We ran PBEsol on Bi on the S site in hexagonal Y₂SSe₂ (P6̄m2, hexagonal) (-1% biaxial strain in the (0001) plane (indexed on the ordered cell), 1 in 7) and found that its lattice constant a is 4.281 Å, its lattice constant c is 8.905 Å, its mean distance from the doped site to its 3 nearest neighbours is 2.839 Å and its change in volume per atom is -0.529 %. We ran PET-OMat-S+D3(BJ) (machine-learned potential) on Cd substituting for In (site 1 of 3) in In3AlO6 (R3) (1 in 12) and found that its substitution energy is 2.0 eV. We ran PBEsol on monoclinic Sn₂GeSiO₈ (C2/m, monoclinic) and found that its theoretical widest gap near the Fermi level is 1.455 eV and its theoretical gap between filled and empty levels is 1.455 eV. When tetragonal Ti₃CN₂ (I4/mmm, tetragonal) is calculated with WC, the density of states within about 0.2 eV of the Fermi level is 0.345 states/eV per atom. We ran PBEsol on rhombohedral SnGeSTe(112̄0) surface (R3m, rhombohedral) (8.2 Å thick film) and found that its electron affinity is 4.1 eV. When orthorhombic Ta₂VMn₃Sn₂ (Amm2, orthorhombic) is calculated with PBEsol, the energy of formation is 0.1 eV per atom. When monoclinic Cu₃AlIn₂O₆(010) surface (C2/m, monoclinic) (4.7 Å thick film) is calculated with r2SCAN, the electron affinity is 3.7 eV. When Cl on the O site in rhombohedral MnO (R3̄m, rhombohedral) (1-in-14 replacement) is calculated with vdW-DF (remark: doubtful), the net spin moment of the cell is 0.000 μB and the largest spin moment on one atom is 4.287 μB.